Computed values

compound; system; functional; remark; result
hydrogen-terminated germanium (111) with one Ge-H bond per top-layer atom; etch step (*Ge)GeI3 → *GeI + GeI2(g) (GeI2 leaving), simulation cell of 1.25 nm²; RPBE//r²SCAN+rVV10; r2SCAN+rVV10 missed its lab check on barriers; "ΔE‡ 0.72 eV; Ea,rev (from adsorbed products) 0.66 eV; ΔE_overall (maximum of later-state minus earlier-state energy, incl. desorption) 0.72 eV"
dehydrated surface of amorphous SiO2 bearing strained, exposed Si centers and 1.4 free OH groups per square nanometer; reaction O-H* + SnCl4 → O-SnCl3* + HCl, A = 1.45 nm² per cell; r²SCAN+rVV10; "this method missed its lab check on barriers; one patch of a glass that a learned potential made; the slab has a lower form"; "barrier height measured from the adsorbed state 1.02 eV; transition-state energy relative to the separated reactants 0.13 eV"
β-phase Si3N4 (0001) surface functionalized with chlorine at 6.0 atoms/nm² and NH at 6.0 groups/nm²; etch step (*N)2(*NH)SiCl + HF(g) + NH3(g) → (*N)2(*NH)SiF + HCl(g) + NH3(g) (HF replacing Cl, with NH3 as the proton's relay), simulation cell of 1.50 nm²; r²SCAN+rVV10; "this method missed its lab check on barriers; a higher saddle may lie on the way; the saddle covers only a later part of the step"; "barrier height ΔE‡ above the adsorbed pre-reaction complex 0.94 eV; transition-state energy relative to the separated reactants -0.11 eV; ΔE_overall (maximum of later-state minus earlier-state energy, incl. desorption) 1.02 eV"
clean Si(001) 2×1 surface terminated by two atomic layers of Ge; reaction BH3(g) → BH2* + H* (dissociative adsorption) at the two atoms of one dimer (bare Ge and bare Ge), A = 2.36 nm² per surface cell; RPBE//r²SCAN+rVV10; r2SCAN+rVV10 missed its lab check on barriers; "ΔE‡ (from the adsorbed state) 0.20 eV; transition-state energy relative to the separated reactants -0.64 eV; reverse reaction barrier 0.16 eV"
Si(111):H (one H per top-layer Si); reaction Si-H* + ZrCl4 → Si-ZrCl3* + HCl (ligand exchange on a hydrogen-ended surface), in-plane supercell area of 1.15 nm²; r²SCAN+rVV10; not checked against measurements; "intrinsic activation energy (adsorbed state to transition state) 1.98 eV; transition-state energy relative to the separated reactants 1.60 eV; activation barrier for the reverse reaction, starting from the adsorbed products 0.33 eV; effective activation barrier E_eff (maximum height of any state above any preceding state, desorption included) 1.98 eV"
bare TiN(100); "reaction HBpin → C6H12BO2* + H* (by C-H scission, on the surface's metal atoms; HBpin = pinacolborane), 1.16 nm² cell"; optB88-vdW//r²SCAN+rVV10; r2SCAN+rVV10 missed its lab check on barriers; "barrier height measured from the adsorbed state 2.11 eV; transition-state energy relative to the separated reactants 0.52 eV"